Compound & Symmetry & Theory & a-axis refractive index at 589 nm & Refractive index n along [010] at λ = 589 nm & Refractive index along the c axis at 589 nm \\
\hline
Rb3AlBi2 & Ibam & r²SCAN+rVV10 shifted to the HSE06 gap & 3.13 & 2.94 & 3.26 \\